Computed values

Mg₁₄ZnNiO₁₆ (P4/mmm, #123) was studied in r2SCAN+U, where its gap slope with pressure equals 8.4 meV/GPa, its calculated gap slope with log volume equals -1.44 eV, its log moment slope with log volume equals 0.02 and its hydrostatic bulk modulus equals 171 GPa. MgB7 (Imma) was studied in r²SCAN, where its gap slope with pressure equals -8.0 meV/GPa, its calculated gap slope with log volume equals 1.50 eV, its calculated least direct gap slope with log volume equals -0.94 eV and its hydrostatic bulk modulus equals 188 GPa.